r2SCAN+U gives Mn2TiRuO6 (Ibca) a crystal density of 5.32 g/cc, an energy above the convex hull of competing phases of 65 meV per atom and a density of states at the Fermi level of 0.07 per eV per atom.

r2SCAN predicts that orthorhombic CaReO3 (calcium rhenium oxide) (Pnma, orthorhombic) has a crystal density of 7.79 g/cc and a cohesive energy of the solid of 5.94 eV per atom.